Computed values

B2GaInN4 in #121 (pressurized to 3 GPa) was studied in r²SCAN, where its volume equals 9.1 Å³ per atom. Within GGA-PBEsol, Rb2TeBr4I2 in C2/m is found to have a calculated band gap of 1.56 eV.